Computed values

HSE06-D3//r2SCAN+rVV10 predicts that AlMe3 adsorbed on α-quartz SiO2(0001) with 9.7 F per nm² (coverage 0.70 per nm², intact) (remark: not checked against measurements; counts from the monomer, though the vapour can be largely dimers; at best metastable, as a reacted form is lower in r2SCAN+rVV10) has an adsorption energy E_ads (negative = exothermic) of -0.46 eV.

vdW-DF2 predicts that EtI adsorbed on bare Mo(110) (molecularly adsorbed at 0.89 per nm²) (remark: the same calculation in r2SCAN+rVV10 missed its lab check; at best metastable, as a reacted form is lower in r2SCAN+rVV10) has an adsorption energy E_ads (negative = exothermic) of -0.87 eV.

HSE06-D3//r2SCAN+rVV10 predicts that hexafluorobutadiene adsorbed on Si(111), with one CH3 on each top Si atom (coverage 0.87 per nm², intact) (remark: not checked against measurements) has an adsorption energy E_ads (negative = exothermic) of -0.28 eV.

r2SCAN+rVV10 gives HfCl4 adsorbed on chlorinated monoclinic HfO2(-111), with 2.3 terminal Cl and 6.9 bridging Cl per nm² (coverage 0.76 per nm², intact) (remark: not checked against measurements) an adsorption energy E_ads (negative = exothermic) of -0.55 eV.

vdW-DF2 gives HfCp2Cl2 adsorbed on Ru(0001), with a full layer of H in fcc hollows (molecularly adsorbed at 0.99 per nm²) (remark: not checked against measurements) an adsorption energy E_ads (negative = exothermic) of -0.61 eV.

vdW-DF2 gives PH3 adsorbed on TiN(111), with a full layer of NH in the places of the next N (coverage 1.08 per nm², intact) (remark: not checked against measurements; an idealized termination) an adsorption energy E_ads (negative = exothermic) of -0.21 eV.

HSE06-D3//r2SCAN+rVV10 predicts that H2S on the bare (11-20) face of 4H-SiC (molecularly adsorbed at 0.93 per nm²) (remark: the same calculation in r2SCAN+rVV10 missed its lab check; at best metastable, as a reacted form is lower in r2SCAN+rVV10) has an adsorption energy E_ads (negative = exothermic) of -1.30 eV.

HSE06-D3//r2SCAN+rVV10 gives adsorbed NbF5 on hydroxylated alpha-Al2O3(0001), 15.3 bridging OH/nm² (molecularly adsorbed at 0.73 per nm²) (remark: not checked against measurements; counts from the monomer, though the vapour can be largely dimers; a bond of the surface opens) an adsorption energy E_ads (negative = exothermic) of -1.82 eV.